Simulation summary

HSE06 ΔSCF predicts that a Si atom (bonded to 2 O at 1.60 to 1.62 Å, 1 N at 1.72 Å and 1 Si at 2.39 Å; bonded to the added N; 0.6 Å into the Si from the interface) at a regular Si-Si bond with added H and NH2 (charge 0; 0.4 Å into the Si from the interface) in a stack of SiO2 on Si(001) (model 2) (remark: atoms' shifts narrowly missed their lab check; one small model of the interface; the frozen core made Si's shifts 12% too large in test molecules) has a ΔEB(Si 2p) relative to the same atom in the defect-free system of 0.38 eV.